First-principles data

| Formula | Symmetry | System | Theory | Remark | Electron affinity [eV] | observed |
|---|---|---|---|---|---|---|
| LaBrI2 | Cmcm | freestanding sheet, layer count 2 | HSE12s | - | 3.5 | - |
| RbAlPH | P63mc | (11-20) surface, 7.9 Å film | DFT-PBEsol | - | 1.9 | - |
| K2PdS2 | Cmc21 | (010) surface, 22.9 Å film | DFT (LDA) | - | 3.2 | - |
| Cd3O2Cl2(001) slab | P21/c | 11.9 Å slab | DFT-PBEsol | - | 4.9 | - |
| SrScCuTe3(110) slab | Cmcm | 8.0 Å slab | r2SCAN+rVV10 | - | 3.4 | - |
| ZrBr2 | R-3 | (10-11) surface, 14.5 Å film | DFT-HSE06 | - | 4.3 | - |
| PtSSe | Cm | sheet, 1 layer | optB88-vdW | doubtful | 4.9 | - |
| LaAuO | P4/nmm | (101) surface, 14.1 Å film | r2SCAN+D3(BJ)-ATM | - | 3.4 | - |
| ordered In0.75Ga0.25Se | Cm | freestanding sheet, number of layers: 1 | HSE06+D3(BJ) | doubtful | 4.0 | - |
| InGaAl3Sb5(11-20) slab | R3m | 8.8 Å slab | DFT (LDA) | - | 4.2 | - |
| In3Al2P4As(100) slab | C2 | 9.1 Å slab | DFT-r2SCAN | - | 3.8 | - |
| CaS2C2O6F6 | R-3 | freestanding sheet, number of layers: 1 | HSE06+D3 | doubtful: two programs disagree under rVV10 | 0.8 | - |
| GaAlAsSb(100) slab | Pmm2 | 6.3 Å slab | DFT-r2SCAN | - | 4.8 | - |
| ordered PbSe0.6Te0.4(010) slab | Immm | 9.4 Å slab | DFT-PBEsol | - | 3.9 | - |
| Cu2Ge3O8 | C2/m | (100) surface, 9.6 Å film | DFT-HSE06 | not the ground state | 4.6 | - |
| rhenium ditelluride | - | freestanding sheet | DFT (LDA) | - | 3.9 | - |
| InAlPSb(11-20) slab | R3m | 4.2 Å slab | DFT-PBEsol | - | 3.7 | - |
| Cd4ZnS4Te(100) slab | Imm2 | 8.3 Å slab | DFT-HSE06 | - | 3.8 | - |
| Y2NBi | - | thin (100)-oriented layer, ≈11-Å-thick layer with the outermost Y substituted by Lu, indices in the ordered crystal's lattice basis | DFT-HSE06 | doubtful: the k-points may have missed a band edge, or a crossing of bands | 3.3 | - |
| SC16 gallium(III) arsenide(001) slab | Pa-3 | 10.4 Å slab | DFT-PBEsol | - | 4.2 | GaAs (F-43m): electron affinity 4.07 eV (300 K) |
| tin(II) sulfide | Cmc21 | freestanding sheet, layer count 2 | DFT (LDA) | - | 3.6 | SnS (Pnma): electron affinity 3.65 eV (single crystal, 300 K, XPS and IPES) |
| lead(IV) oxide(001) slab | Pnnm | 8.5 Å slab | DFT-PBEsol | - | 6.5 | - |
| HfSn2S4Se2 | C2/m | freestanding sheet, layer count 2 | r2SCAN+rVV10 | - | 5.6 | - |
| ScCuOS(101) slab | P4/nmm | 9.9 Å slab | HISS | - | 2.8 | - |